PW91 predicts that rhombohedral AlGaS$_3$ (space group R3c) has an electron effective mass of 0.16 m₀. DFT-PBE predicts that monoclinic GeSeS (space group Cc) has an electron effective mass of 0.37 m₀. PBE+D3(BJ) gives rhombohedral ordered InSe$_{0.5}$S$_{0.5}$ (space group R3m) an electron effective mass of 0.10 m₀. DFT-PBEsol gives monoclinic ZrSi$_2$GeO$_8$ (space group P2/m) an electron effective mass of 0.71 m₀. PBE+D3(BJ) gives a freestanding sheet of tetragonal Sb$_2$O$_2$BrI (space group P4mm) (number of layers: 2) an electron effective mass of 0.22 m₀. DFT-PBEsol predicts that ZnHfO3 (space group R3c) has an electron effective mass of 0.39 m₀. GLLB-SC predicts that tetragonal B$_3$P$_2$As (space group I-4m2) has an electron effective mass of 0.33 m₀. GLLB-SC predicts that a freestanding sheet of δ-gallium(II) selenide (number of layers: 4) has an electron effective mass of 0.15 m₀. DFT (LDA) gives monoclinic silicon(IV) sulfide (space group P2$_1$/c) an electron effective mass of 0.54 m₀. DFT (LDA) predicts that a freestanding sheet of rhombohedral MoSeTe (space group R3m) (number of layers: 2) has an electron effective mass of 0.62 m₀. optB86b-vdW gives a freestanding sheet of brucite MgH$_2$O$_2$ (space group P-3m1) (number of layers: 2) an electron effective mass of 0.84 m₀. LAK predicts that triclinic Ge$_2$SnSiO$_8$ (space group P1) has an electron effective mass of 0.52 m₀.